PBE0-D3(BJ)//ωB97X-D3(BJ) gives the gas-phase dissociative electron attachment e⁻ + MoO2(NH2) → MoO2⁻ + NH2 (remark: not checked against measurements) a thermodynamic threshold (T = 0 K) of 2.07 eV.
r²SCAN+rVV10 predicts that the reaction In (adatom) + Ga (top layer) → In (top layer) + Ga (adatom) (incorporation of an adatom) on clean GaN (10-10) (1.32 nm² surface cell) (remark: includes a rearrangement of the surface) has a bond length averaged over the In adatom's bonds to the host lattice of 2.62 angstrom.